Q: What does r2SCAN molecular dynamics give for the recoil ejection of Sb from the surface of bare GaSb(110) (kick along the outward normal to the Sb atom, which has 3 Sb-Ga bonds to the surface and is outermost, 1.58 nm² cell at 0 K, one trajectory after a recoil of 7.927 eV)?
A: The height gained by the antimony atom after 15.53 fs is 0.54 Å, the height gained by the antimony atom after 32.18 fs is 1.08 Å, the height gained by the antimony atom after 47.83 fs is 1.52 Å, the height gained by the antimony atom after 69.57 fs is 2.04 Å, the height gained by the antimony atom after 95.33 fs is 2.56 Å and the height gained by the antimony atom after 125.38 fs is 3.05 Å.